Calculated properties

* Au1 Br2 Cl2 K2 (Cmmm), biaxially strained by -1% in the (001) plane: r²SCAN longest K bond length in the first coordination shell 3.395 angstrom, (001) out-of-plane strain 0.582 %
* K2S2O5 (P21/m), -2.25% biaxial strain in the (001) plane: HSE06 longest K bond length in the first coordination shell 3.145 angstrom, (001) out-of-plane strain 4.039 %
* ordered Rb0.75K0.25I (Cmmm), biaxially strained by -2% in the (001) plane: r²SCAN longest K bond length in the first coordination shell 3.605 angstrom, (001) out-of-plane strain 1.674 %
* ordered Rb0.5K0.5O (C2/c), uniaxial [001] strain of +2.25%: HSE06 longest K bond length in the first coordination shell 2.887 angstrom, strain averaged over the two transverse directions -0.697 %